Calculated properties

We ran transition-state theory on ωB97M-V//r2SCAN+rVV10 on tricarbonyl(trimethylenemethane)ruthenium adsorbed on a full inhibitor layer of aniline (bound by aniline → aniline*; 3.3 per nm²) on amorphous HfO2 surface with 6.7 F atoms per nm² (supercell area of 1.19 nm²) (remark: not checked against measurements; one patch of a glass that a learned potential made; the slab has a lower form; with estimated vibrations) and found that its Arrhenius E_a for molecular desorption at 250 °C is 0.57 eV, its log10 of the molecular desorption rate constant in s⁻¹ at 150 °C is 10.7, its log10 of the molecular desorption rate constant in s⁻¹ at 250 °C is 12.0 and its log10 of the molecular desorption rate constant in s⁻¹ at 350 °C is 12.9.

When the reaction Ru(tmm)(CO)3 → Ru(tmm)(CO)2* + CO* (Ru(tmm)(CO)3 = tricarbonyl(trimethylenemethane)ruthenium) at a full inhibitor layer of methanesulfonic acid (bound by MeSO3H → CH3SO3* + ½ H2; 5.6 per nm²) on bare TiN(100) slab (1.78 nm² supercell, gas pressure 10 Pa) is calculated with transition-state theory on r2SCAN+rVV10 (remark: not checked against measurements; a surface atom is drawn up, over an unknown barrier; from a constrained structure, not a true saddle; its electronic state is in doubt; the final products' energy is unknown; with estimated vibrations), the log10 of the net rate per site in s⁻¹ at 150 °C, ignoring competing reactions is -69.0, the log10 of the net rate per site in s⁻¹ at 250 °C, ignoring competing reactions is -56.3 and the log10 of the net rate per site in s⁻¹ at 350 °C, ignoring competing reactions is -47.6.